Calculated properties

1. Mg3FeGe2 (space group Cmmm, orthorhombic): DFT-PBE enthalpy of formation -0.04 eV per atom
2. NaCuI2 (space group I-42d): DFT (r2SCAN) net magnetic moment μ 0.00 μ_B/atom